Calculated properties

* NdBi2O4I [P4/mmm]: DFT-r2SCAN mean on-site force constant Φii of Nd 192 N/m, mean on-site force constant Φii of Bi 188 N/m, mean on-site force constant Φii of O 138 N/m, mean on-site force constant Φii of I 39 N/m